Simulation summary

CoNi2Al2(001) surface (I4/mmm), 7.2 Å thick layer by r2SCAN => mean nearest-neighbour (NN) spacing 2.414 Å, z_max − z_min of the slab's atomic positions 5.649 Å, shortest interatomic distance 2.402 Å
Hf2Ta2S3Se5 (Pm), sheet, 1 layer by r2SCAN+D3(BJ) => energy of cleavage 0.39 J/m^2
AgAuSn (F-43m), neutral Sn-on-Ag antisite, 24-atom cell by HSE12s => DOS within ~0.4 eV of EF 0.326 states/eV per atom
Cd2HgZn2S5 (Cm) by PET-OMat-S (machine-learned potential) => volume per atom 23.7 Å^3/atom
Ta4InC2P (P-6m2), neutral P-on-C antisite, 32-atom cell, from the pure elements by WC (remark: doubtful: it includes the strain energy of another functional's geometry) => formation energy E_f 1.50 eV
Sr2LaRh(11-20) surface (R3m), 4.1 Å thick layer by HSE06 (remark: doubtful: it includes the strain energy of another functional's geometry) => surface energy γ 0.38 J/m^2
BaSrLaFeO6 (F-43m) by WC (remark: not the ground state) => highest spin magnetic moment among all atomic sites 2.421 μB
Pb6S4SeTe (Cm), neutral Te-on-S antisite (site 2 of 4), 36-atom cell, from the pure elements by LDA => formation energy E_f 0.65 eV
MgZn3Cd6S2Te8 (P1) by PBEsol (remark: doubtful: it relaxed to a cell whose proportions differ from the given one's by over 8%) => average electron effective mass 0.08 mₑ
Y3Pd2 (R-3), point defect Hf_Y (10-fold site), 1 of 18 replaced by PBEsol => substitution energy 0.67 eV
Li2RaSiS4 (I-42m) by PBEsol => formation energy -1.39 eV per atom
HfFePd6 (P6_3/mmc), point defect Co_Pd (site 2 of 2), 1 of 24 replaced by PBEsol => substitution energy 0.98 eV
RbIrTe2(11-20) surface (R-3m), 10.3 Å thick layer by r2SCAN => valence band maximum below the vacuum level 3.37 eV
Sr2Ca2La4In7Sn (Cm), mid pair by HSE06 (remark: doubtful: it includes the strain energy of another functional's geometry) => pair interaction energy E_int (negative values indicate attraction) 0.095 eV
Sr2CoReO6 (P21/c), (010) surface, 5.5 Å film by HISS (remark: not the ground state) => highest spin magnetic moment among all atomic sites 2.485 μB
Fr2MoAgBr6 (Fm-3m), Rb substituting for Fr, 1 in 8 by r2SCAN => substitution energy 0.13 eV